(11-20) CdHgTe<sub>2</sub> surface (R3m, No. 160), 4.7 Å film by DFT-HSE06 → ionisation energy 5.70 eV
TiMoTe2Se2, sheet by DFT (LDA) → ionisation energy 5.33 eV
Ga2S2Se (Cc), (010) surface, 6.6 Å film by HSE06@PBE → ionisation energy 6.52 eV
AgCoO2 (R-3m), (11-20) surface, 8.5 Å film by DFT-r2SCAN → ionisation energy 4.77 eV
(0001) A-type yttrium oxide surface (P-3m1, No. 164), 11.8 Å film by HSE06@PBE → ionisation energy 7.53 eV
(110) Sc<sub>2</sub>InGaN<sub>4</sub> surface (P4/mmm, No. 123), 11.2 Å film by DFT-PBEsol → ionisation energy 4.07 eV
Al2SeS (P63mc), sheet, 2 layers by PBE+D3(BJ) (remark: doubtful) → ionisation energy 5.75 eV
MgZnTe2 (P3m1), (11-20) surface, 8.9 Å film by r2SCAN+rVV10 → ionisation energy 5.89 eV